Computed values

crystal	symmetry	system	theory	remark	result
diamond-cubic germanium	Fd-3m, no. 227	Li-vacancy pair (Li_i–V_Ge), net spin 2 μB at charge -1 and 1 μB at charge -2	HISS	the spin is unsure; the carrier changes its orbital on the way; from an extrapolated curve; such barriers missed their lab check, and real ones can be far lower	electron capture barrier Eb (classical, CCD, initial charge state q = -1) 0.09 eV; ΔEb for e⁻ capture (Marcus), initial charge state -1 0.13 eV; activation barrier for capture of a hole at charge -2, Marcus model 0.04 eV
β-gallium(III) oxide	-	H-N pair (H_i–N_O), on the O site with 3 Ga neighbours at a mean 1.87 Å, net spin 0 μB at charge +2 and 1 μB at charge +1, in a metastable form at charge +1	DD-r²SCAN	a lower electronic state was found; one charge is never the lowest (negative U); the pair isn't bound at some charges; the host also self-traps holes; such barriers missed their lab check, and real ones can be far lower	classical barrier for hole capture at charge state +1 (configuration-coordinate diagram) 0.14 eV
β-silicon nitride	-	H-vacancy pair (H_i–V_Si), net spin 0 μB at charge -1 and 1 μB at charge -2, in a metastable form at charge -2	DD-r²SCAN	a lower electronic state was found; one charge is never the lowest (negative U); one vibration describes it poorly; such barriers missed their lab check, and real ones can be far lower	classical barrier for hole capture at charge state -2 (configuration-coordinate diagram) 0.09 eV; activation barrier for capture of a hole at charge -2, Marcus model 0.00 eV
monoclinic zirconium dioxide	P2_1/c, no. 14	N-on-O substitution, on the O site with 3 Zr neighbours at a mean 2.09 Å, net spin 1 μB at charge +4 and 0 μB at charge +3, in a metastable form at charge +3	HISS	it has rearranged away from the named sites; one charge is never the lowest (negative U); the host also self-traps holes; such barriers missed their lab check, and real ones can be far lower	classical barrier for hole capture at charge state +3 (configuration-coordinate diagram) 0.04 eV; activation barrier for capture of a hole at charge +3, Marcus model 0.04 eV
MgO	Fm-3m	Hg on Mg's site, net spin 1 μB at charge +1 and 0 μB at charge 0	HSE06 hybrid DFT	such barriers missed their lab check, and real ones can be far lower	classical barrier for hole capture at charge state 0 (configuration-coordinate diagram) 0.00 eV; activation barrier for capture of a hole at charge 0, Marcus model 0.00 eV
monoclinic HfO2	P21/c	Ca on Hf's site next to interstitial F, net spin 0 μB at charge -1 and 1 μB at charge -2	HISS	the same atoms are lower as another defect; a lower electronic state was found; it has rearranged away from the named sites; one charge is never the lowest (negative U); from an extrapolated curve; such barriers missed their lab check, and real ones can be far lower	electron capture barrier Eb (classical, CCD, initial charge state q = -1) 0.11 eV; ΔEb for e⁻ capture (Marcus), initial charge state -1 0.03 eV
α-quartz silica	P3_221, no. 154	vacancy-P pair (V_Si–P_Si), net spin 0 μB at charge -1 and 1 μB at charge -2	r2SCAN meta-GGA	a lower electronic state was found; one charge is never the lowest (negative U); one vibration describes it poorly; such barriers missed their lab check, and real ones can be far lower	electron capture barrier Eb (classical, CCD, initial charge state q = -1) 0.16 eV
4H-SiC	P63mc	Si on C's site next to interstitial O, on the hexagonal site of C, net spin 1 μB at charge -1 and 0 μB at charge -2	DD-r²SCAN	one charge is never the lowest (negative U); such barriers missed their lab check, and real ones can be far lower	electron capture barrier Eb (classical, CCD, initial charge state q = -1) 0.03 eV; ΔEb for e⁻ capture (Marcus), initial charge state -1 0.02 eV; activation barrier for capture of a hole at charge -2, Marcus model 0.96 eV
anatase TiO2	I41/amd	Co on Ti's site, net spin 4 μB at charge -1 and 3 μB at charge -2	r2SCAN meta-GGA	a real capture probably passes through an excited state; from an extrapolated curve; such barriers missed their lab check, and real ones can be far lower	electron capture barrier Eb (classical, CCD, initial charge state q = -1) 0.00 eV
diamond cubic silicon	Fd-3m, no. 227	Ga-Ga pair (Ga_Si–Ga_Si), net spin 1 μB at charge -1 and 0 μB at charge -2	r2SCAN meta-GGA	the pair isn't bound at some charges; from an extrapolated curve; such barriers missed their lab check, and real ones can be far lower	classical barrier for hole capture at charge state -2 (configuration-coordinate diagram) 0.72 eV
HfZrO4	Pc	N on O's site, on the O site with 2 Hf + 2 Zr neighbours at a mean 2.19 Å, net spin 0 μB at charge +7 and 1 μB at charge +6, in a metastable form at charge +6	HISS	it has rearranged away from the named sites; one charge is never the lowest (negative U); an unsure charge correction; a lower structure may be missing; from an extrapolated curve; such barriers missed their lab check, and real ones can be far lower	electron capture barrier Eb (classical, CCD, initial charge state q = +7) 0.31 eV
rutile tin dioxide	P4_2/mnm, no. 136	P-on-O substitution, net spin 1 μB at charge +4 and 0 μB at charge +3	HSE06 hybrid DFT	it has rearranged away from the named sites; one charge is never the lowest (negative U); the same atoms are lower as another defect; an unsure charge correction; such barriers missed their lab check, and real ones can be far lower	classical barrier for hole capture at charge state +3 (configuration-coordinate diagram) 1.16 eV
wurtzite gallium nitride	P6_3mc, no. 186	Be-B pair (Be_Ga–B_Ga), net spin 1 μB at charge 0 and 0 μB at charge -1	HISS	the pair isn't bound at some charges; such barriers missed their lab check, and real ones can be far lower	electron capture barrier Eb (classical, CCD, initial charge state q = 0) 1.27 eV
bixbyite indium(III) oxide	-	Rh-on-In substitution, on the In site with 6 O neighbours at a mean 2.18 Å, net spin 1 μB at charge +1 and 0 μB at charge 0	DD-r²SCAN	such barriers missed their lab check, and real ones can be far lower	electron capture barrier Eb (classical, CCD, initial charge state q = +1) 0.31 eV; ΔEb for e⁻ capture (Marcus), initial charge state +1 0.33 eV
alpha-quartz germania	P3_121, no. 152	Mg-on-Ge substitution, net spin 1 μB at charge -1 and 0 μB at charge -2	r2SCAN meta-GGA	such barriers missed their lab check, and real ones can be far lower	electron capture barrier Eb (classical, CCD, initial charge state q = -1) 0.27 eV; ΔEb for e⁻ capture (Marcus), initial charge state -1 0.53 eV; activation barrier for capture of a hole at charge -2, Marcus model 0.57 eV
zinc-blende ZnSe	-	Zn-site vacancy, net spin 1 μB at charge -1 and 0 μB at charge -2	DD-r²SCAN	such barriers missed their lab check, and real ones can be far lower	electron capture barrier Eb (classical, CCD, initial charge state q = -1) 1.58 eV
zinc-blende ZnTe	-	Ni-on-Zn substitution, net spin 2 μB at charge 0 and 1 μB at charge -1	HISS	from an extrapolated curve; such barriers missed their lab check, and real ones can be far lower	classical barrier for hole capture at charge state -1 (configuration-coordinate diagram) 1.22 eV
Si2N2O	Cmc21	Sc on Si's site, net spin 1 μB at charge 0 and 0 μB at charge -1	DD-r²SCAN	from an extrapolated curve; such barriers missed their lab check, and real ones can be far lower	classical barrier for hole capture at charge state -1 (configuration-coordinate diagram) 0.16 eV
sapphire (aluminum oxide)	-	Cu-on-Al substitution, net spin 1 μB at charge -1 and 0 μB at charge -2	r2SCAN meta-GGA	such barriers missed their lab check, and real ones can be far lower	electron capture barrier Eb (classical, CCD, initial charge state q = -1) 0.48 eV; ΔEb for e⁻ capture (Marcus), initial charge state -1 0.28 eV; activation barrier for capture of a hole at charge -2, Marcus model 1.25 eV
A-type lanthana	-	C-on-La substitution, net spin 3 μB at charge +4 and 2 μB at charge +3, in a metastable form at charge +3	r2SCAN meta-GGA	it has rearranged away from the named sites; the same atoms are lower as another defect; the spin is unsure; one charge would lose its carrier to a band; the host also self-traps holes; from an extrapolated curve; such barriers missed their lab check, and real ones can be far lower	classical barrier for hole capture at charge state +3 (configuration-coordinate diagram) 0.25 eV; activation barrier for capture of a hole at charge +3, Marcus model 0.25 eV
wurtzite aluminum nitride	P6_3mc, no. 186	vacancy-Hf pair (V_N–Hf_Al), net spin 1 μB at charge +1 and 2 μB at charge 0	HSE06 hybrid DFT	from an extrapolated curve; such barriers missed their lab check, and real ones can be far lower	classical barrier for hole capture at charge state 0 (configuration-coordinate diagram) 2.46 eV
cubic cadmium telluride	-	Te self-interstitial, net spin 0 μB at charge +2 and 1 μB at charge +1	HISS	the same atoms are lower as another defect; one vibration describes it poorly; from an extrapolated curve; such barriers missed their lab check, and real ones can be far lower	electron capture barrier Eb (classical, CCD, initial charge state q = +2) 0.02 eV; ΔEb for e⁻ capture (Marcus), initial charge state +2 0.05 eV; activation barrier for capture of a hole at charge +1, Marcus model 0.20 eV
diamond (carbon)	-	H-B pair (H_i–B_C), net spin 0 μB at charge 0 and 1 μB at charge -1	HISS	the pair isn't bound at some charges; one vibration describes it poorly; such barriers missed their lab check, and real ones can be far lower	electron capture barrier Eb (classical, CCD, initial charge state q = 0) 2.00 eV
cubic yttria	-	Si-on-Y substitution, on the Y site with 6 O neighbours at a mean 2.28 Å, net spin 1 μB at charge 0 and 0 μB at charge -1, in a metastable form at charge -1	HSE06 hybrid DFT	one charge is never the lowest (negative U); a lower electronic state was found; such barriers missed their lab check, and real ones can be far lower	electron capture barrier Eb (classical, CCD, initial charge state q = 0) 0.17 eV; ΔEb for e⁻ capture (Marcus), initial charge state 0 0.17 eV